amorphous InGaZnO4, O atom (bonded to 1 In, 2 Ga and 1 Zn; 3.28 Å from the defect) at an O vacancy (charge 0; the missing O was bonded to 1 In, 1 Ga and 1 Zn; nearest metals Ga at 1.8 Å, In at 2.1 Å, Zn at 2.4 Å, Ga at 2.8 Å and Ga at 3.2 Å) by HSE06 on r2SCAN geometries (remark: such values missed their lab check; a learned potential made the glass; it may ionize in a larger cell; the sign means little, as η is near 1) -> ¹⁷O QCC (C_Q) 1.55 MHz